{"compound": "Zn + Y system (two neutral atoms in free space)", "system": "lowest-energy electronic state found", "method": "scalar-relativistic r²SCAN", "energy of the next electron configuration found above the lowest at 0.7 Å separation [eV]": 0.41, "energy of the next electron configuration found above the lowest at 0.8 Å separation [eV]": 0.41, "energy of the next electron configuration found above the lowest at 0.9 Å separation [eV]": 0.38, "energy of the next electron configuration found above the lowest at 1 Å separation [eV]": 0.39, "energy of the next electron configuration found above the lowest at 1.1 Å separation [eV]": 0.26, "energy of the next electron configuration found above the lowest at 1.2 Å separation [eV]": 0.01}
{"compound": "uncovered (111) face of rhodium", "system": "C atom (in CH3; bonded to 3 H, and to 2 Rh of the surface) of reacted AlMe2Cl (split into CH3AlCl (on Rh) and CH3 (on Rh)), θ = 1.01 nm⁻²", "method": "r²SCAN ΔSCF on r²SCAN+rVV10 geometries", "remark": "its lab check passed, but had no case like this; other products may be lower", "C 1s core-level binding energy relative to E_F (calibrated against one experimental peak) [eV]": 283.80}
{"compound": "W", "space_group": "Im-3m", "system": "C interstitial", "method": "PBEsol + defect scattering theory", "remark": "spin-orbit coupling would change it", "residual resistivity per atomic percent in the dilute limit [μΩ cm per at.%]": 7.06}
{"compound": "GaN", "space_group": "P6₃mc", "system": "B4 structure, equitriaxial tension", "method": "DFT-r2SCAN", "separation of the gallium–nitrogen neighbours most extended by the load under a mean linear strain of 10% [Å]": 2.161, "separation of the gallium–nitrogen neighbours most extended by the load under a mean linear strain of 12% [Å]": 2.204, "separation of the gallium–nitrogen neighbours most extended by the load under a mean linear strain of 12.5% [Å]": 2.270}
{"compound": "CHCHCCH* dissociation to CHCCHC* + H* at the (10-11) surface of ruthenium", "method": "rev-vdW-DF2", "C-H separation at the saddle point for the dissociating bond [Å]": 1.65, "abs(ν_imag) at the TS, rigid slab [cm⁻¹]": 789, "Bader charge on the adsorbate in the transition state (net) [e]": -1.02, "zero-point energy correction to the forward activation energy [eV]": -0.13}
{"compound": "MgO", "space_group": "Fm-3m", "system": "interstitial C", "method": "DFT-r2SCAN", "remark": "the spin is unsure; a lower state may be missing", "unpaired electron number in the q = +4 state": 0.0, "unpaired electron number in the q = +3 state": 1}
{"compound": "a-In–Ga–Zn–O with cation ratio In:Ga:Zn = 5:1:3", "system": "O atom (of a hydroxyl; neighbours Ga at 1.90 Å (which has 4 O), Zn at 1.99 Å (4 O); H at 0.966 Å; 0.97 Å from the defect) at interstitial H (charge +1; as a hydroxyl; nearest metals Ga at 2.4 Å, Zn at 2.5 Å, Zn at 2.6 Å, Zn at 3.1 Å and Ga at 3.2 Å)", "method": "r²SCAN ΔSCF", "remark": "a learned potential made the glass; includes a lasting rearrangement of the glass; without the cell's charged background, about 0.2 eV higher per unit of positive charge", "O 1s core-level binding energy shift relative to the O average in the defect-free film [eV]": 1.95}
{"compound": "CH₃CHC(O)CHCHCHCH* dissociation to CH₂CHC(O)CHCHCHCH* + H* at the (111) surface of nickel", "method": "RPBE//rev-vdW-DF2", "remark": "not checked against measurements; close to its periodic image, so may depend on the cell's size", "energy change of the surface reaction, each species adsorbed on its own [eV]": 0.02}
{"compound": "AlCl₃ on a clean Ge(111) slab with a (2×2) adatom–rest-atom structure", "system": "molecular adsorption, coverage 0.60 nm⁻²", "method": "RPBE-D3//r²SCAN+rVV10", "remark": "the same calculation in r2SCAN+rVV10 missed its lab check; counts from the monomer, though the vapour can be largely dimers", "adsorbate binding energy E_b (more negative = stronger binding) [eV]": -1.49}
{"compound": "Br⁻ + TaBr⁺ ion-pair channel of gas-phase TaBr₂ under electron impact", "method": "CCSD(T)//ωB97X-D3(BJ)", "remark": "not checked against measurements; a ground state's spin is unsure", "thermochemical threshold at 0 K [eV]": 8.56}
{"compound": "amorphous form of In₂O₃", "system": "O atom (neighbours In at 2.11 Å (which has 5 O), In at 2.26 Å (5 O), In at 2.26 Å (5 O), In at 2.62 Å (6 O); 2.75 Å from the defect) at an O vacancy (charge 0; the missing O was bonded to 3 In; nearest metals In at 1.5 Å, In at 2.0 Å, In at 2.3 Å, In at 3.4 Å and In at 3.6 Å)", "method": "r²SCAN with half a core hole", "remark": "such values missed their lab check; a learned potential made the glass; it may ionize in a larger cell", "O K-edge NEXAFS onset shift referenced to the same atom without the defect [eV]": -0.23, "O K-edge XAS centroid shift vs. the same atom in the defect-free structure [eV]": -0.08}
{"compound": "deposition of TaSi₂(s) from TaI₅(g) and 13/4 SiH₃CH₃(g), releasing 5/4 SiI₄(g), 13/4 H₂(g) and 13/4 CH₄(g)", "method": "optB88-vdW//rev-vdW-DF2", "remark": "this method missed its lab check, putting depositions too far uphill", "ZPE-uncorrected reaction energy (electronic energies only) [eV]": -1.89, "Δ_rG at 200 °C, p_i = 1 bar for every gas [eV]": -3.42, "Δ_rG at 300 °C, p_i = 1 bar for every gas [eV]": -3.74, "Δ_rG at 400 °C, p_i = 1 bar for every gas [eV]": -4.06}
{"compound": "(111)-stacked superlattice of perovskite-structured SrTiO₃ and SrSnO₃", "system": "2 and 2 cation planes in turn, stress-free, space group Pc, pseudocubic axes a ≤ b ≤ c", "method": "PBEsol on r²SCAN+rVV10 geometries", "remark": "not checked against measurements", "site-averaged aa component of the Sn Born effective charge tensor [e]": 4.73, "bb component of the Born effective charge tensor averaged over Sn sites [e]": 4.74, "average Born effective charge of Sn along the c axis [e]": 4.74, "site-averaged aa component of the O Born effective charge tensor [e]": -2.69, "bb component of the Born effective charge tensor averaged over O sites [e]": -2.71, "average Born effective charge of O along the c axis [e]": -2.71}
{"compound": "gaseous MoHF4⁺", "system": "singlet, rearranged, cation of: tetrafluorohydridomolybdenum", "method": "ωB97X-D3(BJ)", "remark": "lacks the spin-orbit correction", "Mo–H distance [Å]": 2.770, "minimum Mo-F distance [Å]": 1.796}
{"compound": "pristine W(110) compared with an amorphous Si₃N₄ surface carrying 4.3 NH₂ and 4.3 NH groups per nm²", "system": "initial uptake of HfCl4 after the inhibitor acetic acid (100 Pa; a full layer wherever it stays), precursor partial pressure 10 Pa", "method": "transition-state theory on optB88-vdW//r²SCAN+rVV10 (no better than guessing on published processes)", "remark": "r2SCAN+rVV10 missed its lab check on sticking probabilities; first steps on ideal surfaces, not a film's selectivity; one patch of a glass that a learned potential made; the limits are for a further step that takes 1 s or no time; the slab has a lower form; this approach missed its lab check on selectivity; uptake on Si3N4 may be too high; uptake on W(110) is rough", "log10 uptake-rate ratio, W(110) over Si₃N₄, at 150 °C (lower bound)": -23.3, "log10 uptake-rate ratio, W(110) over Si₃N₄, at 250 °C (lower bound)": -22.2, "log10 uptake-rate ratio, W(110) over Si₃N₄, at 350 °C (lower bound)": -21.5, "upper limit of log10(R_W(110)/R_Si₃N₄) for uptake at 150 °C": -16.0, "upper limit of log10(R_W(110)/R_Si₃N₄) for uptake at 250 °C": -6.1, "upper limit of log10(R_W(110)/R_Si₃N₄) for uptake at 350 °C": -5.2}
{"compound": "gas-phase dissociation CuCl(NCMe) → CuCl + MeCN", "system": "NCMe: acetonitrile", "method": "PBE0-D3(BJ)//ωB97X-D3(BJ)", "remark": "not checked against measurements", "bond dissociation energy at 0 K [eV]": 1.81}